## CuPtSn8 (No. 21)
GGA-PBEsol results
DOS within ~0.4 eV of E_F: 0.398 states/eV per atom
maximum zone-centre phonon frequency ω_max of the modelled cell: 160.3 cm⁻¹
excess enthalpy over a mechanical mixture of Ccce PtSn4 and Ccce CuSn4: 4.997 meV/atom

## Y2BC3 (Imm2)
r²SCAN+SOC results
DOS within ~0.4 eV of E_F: 0.242 states/eV per atom

## YRh2Ga2 (No. 69)
r²SCAN results
DOS within ~0.4 eV of E_F: 0.448 states/eV per atom

## In4SbN3 (No. 215)
GGA-PBEsol results
DOS within ~0.4 eV of E_F: 0.373 states/eV per atom
excess enthalpy over a mechanical mixture of F-43m InSb and F-43m InN: 317.7 meV/atom

## PdPtAg2 (No. 22)
LDA results
DOS within ~0.4 eV of E_F: 0.822 states/eV per atom

## ScCoC2 (No. 38)
GGA-PBEsol results
DOS within ~0.4 eV of E_F: 0.432 states/eV per atom

## Ta2Mo3W (No. 65)
r²SCAN-L results
DOS within ~0.4 eV of E_F: 0.546 states/eV per atom
excess enthalpy over a mechanical mixture of Cmmm Ta5W and Cmmm Mo5W: -144.3 meV/atom

## Cu2ZnGeTe2S2 (Fmm2)
BEEF-vdW results
DOS within ~0.4 eV of E_F: 0.202 states/eV per atom
excess enthalpy over a mechanical mixture of I-42m Cu2ZnGeTe4 and I-42m Cu2ZnGeS4: 58.01 meV/atom